Rb2CeTbSe4 (P2/m) by r2SCAN+rVV10 -> magnetic moment at the cerium sites with the 4f moments of terbium omitted 1.01 μ_B